{"compound": "GaHg2CuS4", "space_group": "I-4, tetragonal", "method": "HLE16", "mean electron effective mass [m_e]": 0.17}
{"compound": "Sn4GeSi3", "space_group": "Cm", "method": "GGA-PBEsol", "longitudinal speed of sound in a polycrystal [km/s]": 4.763, "transverse speed of sound in a polycrystal [km/s]": 2.776, "elastic Debye temperature [K]": 304.4}